Simulation summary

compound  system  theory  remark  result
amorphous InGaZnO4 of low density (4.75 g/cm³)  O atom (neighbours Zn at 1.83 Å (which has 3 O), In at 2.15 Å (6 O), In at 2.20 Å (6 O)), defect-free, quenched sample 8  HSE06 ΔSCF on r2SCAN geometries  not checked against measurements; a learned potential made the glass  O 1s chemical shift in binding energy, referenced to the average of all O sites in the defect-free film -0.91 eV
low quartz (SiO2)  fluorine incorporated on the oxygen sublattice neighboring arsenic incorporated on the silicon sublattice, charge 0, atom: O with 1 Si at 1.63 Å and 1 As at 1.79 Å, 1.7 Å from the defect  PBEsol ΔSCF on r2SCAN geometries  such values missed their lab check  O 1s core-level shift relative to the perfect crystal -0.75 eV